First-principles data

At the r²SCAN+rVV10 level, RhSbAs [P2_1/c] shows an atomic volume of 19.5 Å³ per atom.